First-principles data

When the (110) surface plane of FeBiCa2O6 [C2/m] (top layer half a layer of Bi, then O, from the bulk band edges) is calculated with HSE06 hybrid DFT, the valence band maximum below the vacuum level is 4.94 eV.
We ran r2SCAN with HSE06 band edges on a N-on-O substitution (N(O)) in Ba3Te2O9 [P6_3/mmc] (6h position, fractional coordinates 0.86, 0.71, 0.25) and found that its zero-phonon line for hole capture in charge state -1 is 2.30 eV, its Franck–Condon shift for hole capture at charge -1 is 1.07 eV, its mean phonon energy of the q → q + 1 hole-capture transition with q = -1 is 52 meV, its S (Huang–Rhys, lower bound) for h⁺ capture at q = -1 is 20.8, its classical nonradiative hole-trapping barrier (defect charge -1 before capture) is 0.35 eV and its peak photon energy emitted if hole capture by the -1 charge state is radiative is 1.22 eV.
We ran r2SCAN+rVV10 with HSE06 band edges on a Sm-on-W substitution (Sm(W)) in MoW2Se2S4 [P-6m2] (remark: further charges may be stable) and found that its number of unpaired electrons outside 4f shells in charge state 0 is 1.
We ran r2SCAN+rVV10 on chalcopyrite cadmium tin arsenide [I-42d] and found that its formation energy from the elements is -0.18 eV atom⁻¹. Measurements on it find a formation enthalpy of -60.7 kJ/mol, or -0.157 eV/atom.